Simulation summary

PET-MAD-S 1.6 (machine-learned potential) gives Ti2CN (space group P4/mmm) (under uniaxial strain of +1.6% in the [100] direction) an E_strain of 3.116 meV atom⁻¹ and a uniaxial stress (tension positive) of 6.265 GPa.
PET-MAD-S 1.6 (machine-learned potential) gives ZrTaWC3 (space group P-3m1) (-1.6% uniaxial strain along [1-100]) an E_strain of 3.162 meV atom⁻¹ and a uniaxial stress (tension positive) of -5.517 GPa.
PET-OMat-S (machine-learned potential) gives BiSb (space group R3m) ((11-20) in-plane biaxial strain of +3%) an E_strain of 12.53 meV atom⁻¹ and a mean biaxial stress (tension positive) of 1.728 GPa.
MACE-MPA-0 (machine-learned potential) predicts that ordered Hf0.5Ti0.5O2 (space group Pmn2_1) ((010) in-plane biaxial strain of -2.4%) has an E_strain of 11.86 meV atom⁻¹ and a mean biaxial stress (tension positive) of -4.155 GPa.
r2SCAN meta-GGA predicts that TiAl (space group P4/nmm) (+1% uniaxial strain along [110]) (remark: doubtful) has an E_strain of 0.520 meV atom⁻¹.
PW91 predicts that Nb2O5 (space group Cmmm) (under uniaxial strain of -0.8% in the [100] direction) (remark: doubtful: it includes the strain energy of another functional's geometry) has an E_strain of 2.718 meV atom⁻¹.
Tersoff (force field) predicts that ordered Si0.125Ge0.875 (space group Pmm2) ([100], [010] shear strain component = +0.75%) has an E_strain of 0.180 meV atom⁻¹ and a shear stress τ of 0.343 GPa.
PET-MAD-S 1.6 (machine-learned potential) predicts that InGa2AlSb4 (space group R3m) (-3% biaxial strain in the (0001) plane) has an E_strain of 17.61 meV atom⁻¹ and a mean biaxial stress (tension positive) of -3.244 GPa.
PET-OMat-S (machine-learned potential) predicts that Hf3SiO8 (space group Immm) ((100) in-plane biaxial strain of -0.75%) has an E_strain of 1.518 meV atom⁻¹ and a mean biaxial stress (tension positive) of -2.887 GPa.
DFT (PBEsol) gives ordered Sn0.5Si0.5O2 (space group P2) ((001) in-plane biaxial strain of -2%) an E_strain of 2.295 meV atom⁻¹ and a mean biaxial stress (tension positive) of -0.953 GPa.
PET-OMat-S (machine-learned potential) gives Sc2GaN3 (space group I4/mmm) (uniaxially strained by -3.6% along [001], zero transverse strain) an E_strain of 16.94 meV atom⁻¹ and a uniaxial stress (tension positive) of -14.64 GPa.
PET-OMAD-S (machine-learned potential) predicts that γ-TiH (space group P4_2/mmc) (biaxially strained by +3% in the (001) plane, cell otherwise fixed) has an E_strain of 11.74 meV atom⁻¹ and a mean biaxial stress (tension positive) of 6.174 GPa.